crystal; system; method; minimum Hf–O bond length [Å]; longest Hf–O bond [Å]; Hf–F(ads) bond length [Å]
hydroxylated (001) face of monoclinic-phase HfO2 bearing 7.6 bridging OH groups per square nanometer; "surface Hf atom (bonded to 6 O, and to F of the adsorbate; 1.2 Å below the adsorbate-free surface's top heavy atom) beside intact adsorbed BF3, surface coverage 0.95 nm⁻²"; r2SCAN+rVV10; 2.05; 2.21; 2.23